chalcopyrite ZnSiP2 (space group I-42d, No. 122), at 10 GPa by GGA-PBEsol -> frequency of the lowest Γ-point optical mode (negative values denote imaginary frequencies) 83.46 1/cm
rocksaline MgMoN2, +6.75% shear strain between [0001] and [11-20] by r2SCAN+D3(BJ) -> frequency of the lowest Γ-point optical mode (negative values denote imaginary frequencies) 118.9 1/cm, one-third of the trace of the high-frequency dielectric tensor 11.17, directionally averaged long-wavelength refractive index 3.342
Ir5Co3 (space group P4/mmm, No. 123) by GGA-PBEsol -> frequency of the lowest Γ-point optical mode (negative values denote imaginary frequencies) 69.05 1/cm
Ba2BiI (space group R-3m, No. 166) by GGA-PBEsol -> frequency of the lowest Γ-point optical mode (negative values denote imaginary frequencies) 54.24 1/cm
monteponite (CdO), -2.25% biaxial strain in the (110) plane, other dimensions held by GGA-PBEsol -> frequency of the lowest Γ-point optical mode (negative values denote imaginary frequencies) 274.7 1/cm
LaPd4Zn (space group Cmmm, No. 65) by MACE-MPA-0 (machine-learned potential) -> frequency of the lowest Γ-point optical mode (negative values denote imaginary frequencies) 49.84 1/cm
Ni7Ge (space group Fm-3m), +2.4% biaxial strain in the (001) plane by r²SCAN -> frequency of the lowest Γ-point optical mode (negative values denote imaginary frequencies) 108.3 1/cm
RbHS (space group Cmcm, No. 63), -1% biaxial strain in the (001) plane by r2SCAN+D3(BJ) -> frequency of the lowest Γ-point optical mode (negative values denote imaginary frequencies) 51.86 1/cm, one-third of the trace of the high-frequency dielectric tensor 2.779, directionally averaged long-wavelength refractive index 1.667
Zr4SiGe (space group Imma, No. 74) by GGA-PBEsol -> frequency of the lowest Γ-point optical mode (negative values denote imaginary frequencies) 78.79 1/cm
YCrF6 (space group R-3, No. 148), -3% biaxial strain in the (0001) plane by GGA-PBEsol -> frequency of the lowest Γ-point optical mode (negative values denote imaginary frequencies) 63.27 1/cm
Ba2TiOS3 (space group Immm, No. 71) by HSE -> frequency of the lowest Γ-point optical mode (negative values denote imaginary frequencies) -462.3 1/cm
Ag2SiTe3 (space group Cmc2_1, No. 36) by r²SCAN -> frequency of the lowest Γ-point optical mode (negative values denote imaginary frequencies) 23.78 1/cm, κ_l,avg (300 K) 0.800 W/mK, directionally averaged lattice thermal conductivity at room temperature without isotope scattering 0.805 W/mK
Nb5Cu (space group P4/mmm, No. 123) by MACE-MPA-0 (machine-learned potential) -> frequency of the lowest Γ-point optical mode (negative values denote imaginary frequencies) 79.53 1/cm
Cd2Zr3O8 (space group C2/m, No. 12) by GGA-PBEsol -> frequency of the lowest Γ-point optical mode (negative values denote imaginary frequencies) 88.42 1/cm, one-third of the trace of the high-frequency dielectric tensor 4.566, directionally averaged long-wavelength refractive index 2.137
PbSTe (space group P63mc) by r2SCAN+rVV10 -> frequency of the lowest Γ-point optical mode (negative values denote imaginary frequencies) -52.05 1/cm
IBrCl2 (space group P-1, No. 2), at 4 GPa by MACE-MPA-0+D3(BJ) (machine-learned potential) -> frequency of the lowest Γ-point optical mode (negative values denote imaginary frequencies) 54.89 1/cm